Simulation summary

r²SCAN gives tetragonal Ti₂Ag₂Al in I4/mmm, No. 139 a reflectance at 300 nm of 62 %, a transmittance of daylight through a film 10 nm thick of 16 % and a contrast of the reflectance between polarisations at 300 nm of 7 points.